Simulation summary

Task: estimate the r2SCAN with HSE06 band edges result for Fe incorporated on the Zn sublattice in zinc monoselenide (ZnSe) (dopant-favourable growth limit, (Δμ_Fe, Δμ_Zn) = (-0.28, -1.15) eV with respect to the elements) (remark: not checked against measurements).
Answer: E_f(q = +1, EF = E_VBM) -0.43 eV, E_f(q = 0, EF = E_VBM) 0.33 eV, E_f(q = -1, EF = E_VBM) 2.71 eV and defect formation energy at mid-gap 0.33 eV

Q: What does r2SCAN with HSE06 band edges give for Cr on Si's site in α-quartz SiO2 (space group P3221) (in the growth that favours it most, with chemical potentials relative to the elements of -4.49 eV for Cr and -6.86 eV for Si) (remark: an unsure finite-size correction; not checked against measurements)?
A: The E_f(q = +2, EF = E_VBM) is -1.34 eV and the E_f(q = -2, EF = E_VBM) is 14.02 eV.

Q: What does r2SCAN+rVV10 with HSE06 band edges give for a F interstitial in trigonal tellurium (space group P3₁21, no. 152) (at the chemical-potential limit giving the lowest formation energy, Δμ(F) = -2.85 eV (elemental reference)) (remark: an unsure finite-size correction; a lower state may be missing; not checked against measurements)?
A: The E_f(q = +1, EF = E_VBM) is 0.86 eV, the E_f(q = -1, EF = E_VBM) is 1.53 eV and the defect formation energy at mid-gap is 1.16 eV.

Q: What does HSE06 give for Cu incorporated on the Sc sublattice in cubic scandium sesquioxide (Wyckoff 8a site with 6 O neighbours, mean distance 2.12 Å, chemical potentials set to the elemental phases) (remark: a hybrid suits this metal reservoir poorly; not checked against measurements)?
A: The E_f(q = -2, EF = E_VBM) is 14.88 eV.

Task: estimate the r2SCAN with HSE06 band edges result for In incorporated on the Al sublattice in monoclinic Al7 N8 Sc1 (space group Cm, no. 8) (ordered alloy, substitution at a 2a site surrounded by 4 nitrogen atoms on average 1.91 Å away, grown to best favour this substitution, with indium and aluminum chemical potentials of 0 and -2.23 eV referenced to the pure elements) (remark: the host itself is unstable; the chemical potentials are unsure; not checked against measurements).
Answer: E_f(q = 0, EF = E_VBM) 1.10 eV, E_f(q = -1, EF = E_VBM) 6.25 eV, E_f(q = -2, EF = E_VBM) 11.51 eV, E_f(q = -3, EF = E_VBM) 17.16 eV and defect formation energy at mid-gap 1.10 eV

Task: estimate the r2SCAN with HSE06 band edges result for Na incorporated on the Pb sublattice in tetragonal lead(II) titanate (dopant-favourable growth limit, (Δμ_Na, Δμ_Pb) = (-2.38, -1.43) eV with respect to the elements) (remark: not checked against measurements).
Answer: E_f(q = -1, EF = E_VBM) 1.31 eV and defect formation energy at mid-gap -0.21 eV

Task: estimate the r2SCAN with HSE06 band edges result for a substitutional Ti atom in germanium (Ge) (dopant-favourable growth limit, (Δμ_Ti, Δμ_Ge) = (-1.34, 0) eV with respect to the elements) (remark: an unsure finite-size correction; the defect may not keep this charge in a larger cell; not checked against measurements).
Answer: E_f(q = +1, EF = E_VBM) 3.20 eV

Q: What does r2SCAN+rVV10 with HSE06 band edges give for P incorporated on the Cd sublattice in wurtzite cadmium(II) selenide (dopant-favourable growth limit, (Δμ_P, Δμ_Cd) = (0, -1.15) eV with respect to the elements) (remark: an unsure finite-size correction; not checked against measurements)?
A: The E_f(q = +3, EF = E_VBM) is 0.41 eV.

Q: What does r2SCAN with HSE06 band edges give for interstitial Fe in BN (space group F-43m) (in the growth that favours it most, with chemical potentials relative to the elements of 0 eV for Fe) (remark: a lower state may be missing; not checked against measurements)?
A: The E_f(q = +2, EF = E_VBM) is 7.43 eV, the E_f(q = +1, EF = E_VBM) is 10.07 eV, the E_f(q = 0, EF = E_VBM) is 13.78 eV, the E_f(q = -1, EF = E_VBM) is 18.43 eV, the E_f(q = -2, EF = E_VBM) is 24.41 eV and the defect formation energy at mid-gap is 12.96 eV.

Task: estimate the r2SCAN with HSE06 band edges result for interstitial Ar in 4H-SiC (space group P63mc) (in the growth that favours it most, with chemical potentials relative to the elements of 0 eV for Ar) (remark: a lower state may be missing; not checked against measurements).
Answer: E_f(q = +2, EF = E_VBM) 10.65 eV, E_f(q = +1, EF = E_VBM) 12.02 eV, E_f(q = 0, EF = E_VBM) 13.78 eV and defect formation energy at mid-gap 13.59 eV

Task: estimate the r2SCAN with HSE06 band edges result for interstitial Ni in MgO (space group Fm-3m) (in the growth that favours it most, with chemical potentials relative to the elements of 0 eV for Ni) (remark: a lower state may be missing; not checked against measurements).
Answer: E_f(q = +2, EF = E_VBM) 1.98 eV, E_f(q = +1, EF = E_VBM) 4.04 eV, E_f(q = 0, EF = E_VBM) 8.08 eV and defect formation energy at mid-gap 7.31 eV

Task: estimate the r2SCAN with HSE06 band edges + a hydrogenic model with r2SCAN's band mass result for Sb incorporated on the Ti sublattice in tetragonal barium metatitanate (Δμ_Sb = 0 eV, Δμ_Ti = 0 eV, relative to the elemental phases) (remark: the perfect host is probably unstable at 0 K; not checked against measurements).
Answer: E_f(q = 0, EF = E_VBM) 6.55 eV

Task: estimate the r2SCAN+rVV10 with HSE06 band edges result for Ga incorporated on the Cd sublattice in greenockite (cadmium monosulfide) (dopant-favourable growth limit, (Δμ_Ga, Δμ_Cd) = (0, -0.02) eV with respect to the elements) (remark: not checked against measurements).
Answer: E_f(q = +1, EF = E_VBM) -1.57 eV and defect formation energy at mid-gap -0.46 eV

Task: estimate the r2SCAN with HSE06 band edges result for a Li interstitial in beta-trisilicon tetranitride (space group P6₃/m, no. 176) (at the chemical-potential limit giving the lowest formation energy, Δμ(Li) = -1.2 eV (elemental reference)) (remark: a lower state may be missing; not checked against measurements).
Answer: E_f(q = +1, EF = E_VBM) -1.80 eV and defect formation energy at mid-gap 1.09 eV

Task: estimate the r2SCAN with HSE06 band edges result for N incorporated on the O sublattice in polar orthorhombic hafnium(IV) oxide (space group Pca2₁, no. 29) (4a site with 3 Hf and 1 O neighbours averaging 2.21 Å, best-case growth for this defect, Δμ_N = -1.03 eV and Δμ_O = -4.07 eV referenced to the elemental phases) (remark: not checked against measurements).
Answer: E_f(q = +4, EF = E_VBM) -2.99 eV, E_f(q = +3, EF = E_VBM) -2.20 eV, E_f(q = +2, EF = E_VBM) -0.91 eV, E_f(q = +1, EF = E_VBM) 0.71 eV, E_f(q = 0, EF = E_VBM) 2.25 eV and E_f(q = -1, EF = E_VBM) 4.57 eV

Q: What does r2SCAN with HSE06 band edges give for Se incorporated on the O sublattice in monoclinic zirconium(IV) oxide (at the 4e position with 3 Zr and 1 O nearest neighbours, average bond length 2.21 Å, under the growth conditions giving the lowest formation energy, Δμ(Se) = -1.51 eV, Δμ(O) = -4.76 eV vs. the elemental references) (remark: an unsure finite-size correction; not checked against measurements)?
A: The E_f(q = +6, EF = E_VBM) is -6.47 eV, the E_f(q = +5, EF = E_VBM) is -5.29 eV and the E_f(q = +4, EF = E_VBM) is -4.75 eV.

Q: What does r2SCAN with HSE06 band edges give for Sb on Ti's site in Pb2ZrTiO6 (space group R3m) (in the growth that favours it most, with chemical potentials relative to the elements of -0.06 eV for Sb and -5.38 eV for Ti) (remark: not checked against measurements)?
A: The E_f(q = +1, EF = E_VBM) is -2.11 eV and the defect formation energy at mid-gap is -0.17 eV.

Q: What does r2SCAN+rVV10 with HSE06 band edges + a hydrogenic model with r2SCAN's band mass give for a P interstitial in 2H-tungsten(IV) sulfide (at the chemical-potential limit giving the lowest formation energy, Δμ(P) = 0 eV (elemental reference)) (remark: a lower state may be missing; not checked against measurements)?
A: The E_f(q = 0, EF = E_VBM) is 3.79 eV.

Q: What does r2SCAN with HSE06 band edges + a hydrogenic model with r2SCAN's band mass give for a Li interstitial in argutite (germanium(IV) oxide) (at the chemical-potential limit giving the lowest formation energy, Δμ(Li) = -2.31 eV (elemental reference)) (remark: a lower state may be missing; not checked against measurements)?
A: The E_f(q = 0, EF = E_VBM) is 2.36 eV.

Q: What does HSE06 give for C incorporated on the Zn sublattice in zinc telluride (ZnTe) (μi = μi(pure element) for every species) (remark: not checked against measurements)?
A: The E_f(q = -3, EF = E_VBM) is 11.38 eV.

Task: estimate the r2SCAN with HSE06 band edges result for Hf incorporated on the Al sublattice in monoclinic Al7 Ga1 N8 (space group Cm, no. 8) (at the 4b lattice site of an ordered alloy, with 4 nitrogen neighbours averaging 1.89 Å from the site, grown to favour this defect most, with hafnium at a chemical potential of -2.63 eV and aluminum at -1.96 eV, taking the pure elements as zero) (remark: not checked against measurements).
Answer: E_f(q = +1, EF = E_VBM) -1.48 eV, E_f(q = -1, EF = E_VBM) 8.86 eV, E_f(q = -2, EF = E_VBM) 13.91 eV and defect formation energy at mid-gap 1.13 eV

Q: What does r2SCAN with HSE06 band edges + a hydrogenic model with r2SCAN's band mass give for Hf incorporated on the In sublattice in rhombohedral IGZO (ZnInGaO₄) (space group R3m, no. 160) (dopant-favourable growth limit, (Δμ_Hf, Δμ_In) = (-5.26, -0.02) eV with respect to the elements) (remark: not checked against measurements)?
A: The E_f(q = 0, EF = E_VBM) is 0.67 eV.

Q: What does r2SCAN+rVV10 with HSE06 band edges give for Si incorporated on the Se sublattice in cristobalite-like germanium(IV) selenide (space group I-42d, no. 122) (dopant-favourable growth limit, (Δμ_Si, Δμ_Se) = (-0.67, -0.42) eV with respect to the elements) (remark: a lower state may be missing; not checked against measurements)?
A: The E_f(q = -3, EF = E_VBM) is 8.13 eV and the E_f(q = -4, EF = E_VBM) is 10.59 eV.

Task: estimate the r2SCAN with HSE06 band edges result for I incorporated on the Ge sublattice in zinc-blende GeSi (space group F-43m, no. 216) (dopant-favourable growth limit, (Δμ_I, Δμ_Ge) = (-1.06, 0) eV with respect to the elements) (remark: the defect may not keep this charge in a larger cell; not checked against measurements).
Answer: E_f(q = -2, EF = E_VBM) 8.15 eV